Simulation summary

| Compound | Symmetry | Method | Mixing energy relative to Ga₇As₄Sb₃ and Ga₇P₄Sb₃ in the R3 structure [meV atom⁻¹] |
|---|---|---|---|
| Ga₇As₂P₂Sb₃ | P1 | r2SCAN+SOC | 1.198 |